A neutral bromine vacancy (V_Br) (next to 3 Ge) in a sheet of PbGe₂Br₆ (supercell size: 27 atoms) was studied in HISS (remark: doubtful), where its net spin magnetic moment per cell equals 1 Bohr magnetons.

Within r2SCAN, a neutral N interstitial in MnFe2PtNi12 (space group I4/mmm) (32-atom cell, from the pure elements) is found to have a defect formation enthalpy ΔHf of 0.96 eV.

Within r2SCAN, rhodium at the silver position (Rh_Ag) in tetragonal AgInS₂ (12.5% Rh-doped) is found to have a net spin magnetic moment per cell of 2.074 Bohr magnetons and a largest on-site spin moment of 1.352 Bohr magnetons.

A neutral ruthenium vacancy (V_Ru) in CeRu₄P₁₂ (space group Im-3) (vs. pure elements, 34 atoms/cell) was studied in PBEsol, where its defect formation enthalpy ΔHf equals 5.37 eV.

PdPt₃In₄ (space group Im-3m) was studied in PBEsol, where its average volume per atom equals 17.4 Å³ per atom.

Within r2SCAN, carbon at the nitrogen position (C_N) (next to 2 Al, 1 Ga and 1 In) in InGaAl₃N₅ (space group Cm) (substitution level 1/15) is found to have a lattice constant a of 10.55 angstrom, a unit-cell edge length b of 3.209 angstrom, a c lattice constant of 7.862 angstrom, an average distance from the impurity site to the 4 nearest atoms of 2.042 angstrom and a change in average atomic volume of 1.034 %.

Within MACE-MPA-0 (machine-learned potential), the (100) surface of Pd7In (space group I4/mmm) (7.8 Å film) is found to have an E_surf of 1.48 J/m².

a (001)-oriented SmVO₃ surface (space group Pnma) (film thickness 5.4 Å) was studied in PBEsol, where its work function Φ equals 3.42 eV.

a (11-20)-oriented Ta₂NbWC₃ surface (space group R3m) (film thickness 7.7 Å) was studied in HSE06 (remark: doubtful: it includes the strain energy of another functional's geometry), where its E_surf equals 3.45 J/m².

Within r2SCAN, a (010)-oriented Pt₆Cu₅Al surface (space group Cmmm) (film thickness 17.6 Å) is found to have an E_surf of 1.96 J/m².

Within LDA, a neutral platinum vacancy (V_Pt) (site 2 of 2) in Pt₂Cu₃Al₄ (space group P2/m) (vs. pure elements, 36 atoms/cell) (remark: doubtful: it includes the strain energy of another functional's geometry) is found to have a defect formation enthalpy ΔHf of 2.51 eV.

HfTa₅C₆ (space group P-3m1) was studied in HSE12s, where its DOS near EF (about ±0.4 eV) equals 0.250 states/eV per atom.

Within r2SCAN, a neutral selenium-on-gold antisite (Se_Au) in K₃AuSe₂ (space group R-3c) (supercell size: 24 atoms) is found to have a net spin magnetic moment per cell of 1 Bohr magnetons and a largest on-site spin moment of 0.258 Bohr magnetons.

Within PBEsol, InGa₂As₂Sb (space group I-4m2) is found to have an elastic modulus C44 of 40.85 GPa, a Poisson's ratio (Hill) of 0.267, a Vickers hardness (empirical model) of 4.792 GPa, a polycrystalline longitudinal elastic wave velocity vl of 4.258 km s⁻¹, a polycrystalline transverse sound velocity of 2.400 km s⁻¹ and an elastic Debye temperature θD of 266.9 K.

The (001) surface of V3W (space group Cmcm) (8.5 Å film) was studied in r2SCAN, where its work function Φ equals 4.87 eV.

Mn₄Fe₂PtNi₃ (space group P4mm) was studied in HISS (remark: doubtful: the run may have ended in a false, metastable or unconverged electronic or spin state), where its DOS near EF (about ±0.2 eV) equals 0.172 states/eV per atom and its spin polarization near EF equals 34.45 %.

The neutral scandium self-interstitial (Scᵢ) in Sc₅Pd₂As (space group Fmmm) (supercell size: 32 atoms) was studied in HSE12s, where its DOS near EF (about ±0.4 eV) equals 0.607 states/eV per atom.

Within BEEF-vdW, Ca₃ZnAl₃Sn₂ (space group P31m) is found to have a DOS near EF (about ±0.4 eV) of 0.359 states/eV per atom.

Within vdW-DF-cx, Sr3InO (space group Pm-3m) is found to have a Poisson's ratio (Hill) of 0.255, a polycrystalline longitudinal elastic wave velocity vl of 3.988 km s⁻¹, a polycrystalline transverse sound velocity of 2.288 km s⁻¹ and an elastic Debye temperature θD of 251.0 K.

Within r2SCAN, a (010)-oriented Sr₂CeO₄ surface (space group Pbam) (film thickness 10.3 Å) is found to have an E_surf of 0.96 J/m².

Ta8NiB6 (space group Amm2) (close pair) was studied in r²SCAN+SOC, where its DOS near EF (about ±0.4 eV) equals 0.343 states/eV per atom.

Cu₅Co₃Ni₆ (space group Cm) was studied in r2SCAN, where its formation energy per atom equals 0.08 eV/atom.

Within r2SCAN, a neutral O interstitial in SnSi11 (space group P31m) (36-atom cell, Si-rich) (remark: doubtful: it includes the strain energy of another functional's geometry) is found to have a defect formation enthalpy ΔHf of -2.90 eV.

Selenium at the iridium position (Se_Ir) in pyrite IrO₂ (25% Se-doped) was studied in LDA, where its DOS near EF (about ±0.4 eV) equals 0.535 states/eV per atom.

a (101)-oriented Sr₄SnP surface (space group P4/mmm) (film thickness 17.4 Å) was studied in HSE12, where its calculated electronic band gap equals 0.00 eV.

Within PBEsol, a (100)-oriented imiterite Ag₂HgS₂ surface (film thickness 11.6 Å) is found to have an E_surf of 0.50 J/m².

A neutral rhodium vacancy (V_Rh) in YRhPtSi₂ (space group I-4m2) (vs. pure elements, 25 atoms/cell) was studied in r²SCAN+SOC (remark: doubtful: it includes the strain energy of another functional's geometry), where its defect formation enthalpy ΔHf equals 1.83 eV.

Barium at the lanthanum position (Ba_La) in LaScB₂O₆ (space group R-3) (substitution level 1/4) was studied in r²SCAN+D3(BJ)-ATM, where its net spin magnetic moment per cell equals 1 Bohr magnetons and its largest on-site spin moment equals 0.067 Bohr magnetons.

A (001) film of LiInF₃ (film thickness ~13 Å, plane indexed on the ordered lattice, Tl replacing the outermost In atoms) was studied in r2SCAN, where its DOS near EF (about ±0.2 eV) equals 0.216 states/eV per atom.

a (10-10)-oriented Be₂Re surface (space group P6₃/mmc) (film thickness 11.3 Å) was studied in PBEsol+SOC, where its DOS near EF (about ±0.2 eV) equals 0.463 states/eV per atom.

Within WC, a neutral Te-on-Sn antisite (site 3 of 3) in Pb3CdSn3Te7 (space group P1) (28-atom cell, from the pure elements) (remark: doubtful: it includes the strain energy of another functional's geometry) is found to have a defect formation enthalpy ΔHf of 1.35 eV.

Manganese at the copper position (Mn_Cu) (site 1 of 2) in FrRbCu₂Te₂ (space group Cm) (substitution level 1/12) was studied in r2SCAN, where its net spin magnetic moment per cell equals 4 Bohr magnetons and its largest on-site spin moment equals 3.808 Bohr magnetons.